PtIr4Al5 (P4/m) by BLYP → N(E) within ~0.2 eV of E_F 0.423 states/eV per atom
Pd2NiSi4 (R-3m) by r2SCAN meta-GGA → N(E) within ~0.2 eV of E_F 0.323 states/eV per atom